Calculated properties

When AlB2-type niobium diboride is calculated with r2SCAN meta-GGA, the electrical resistivity at 300 K is 10 μΩ-cm. As measured, it has a resistivity of 32 μΩ cm (hexagonal).